compound; space group; method; ΔHf [eV/atom]
Ag3Sc3AlSe8; R-3m; r2SCAN; -1.1
Ra4RhI4; C2/m; r2SCAN+rVV10; -1.4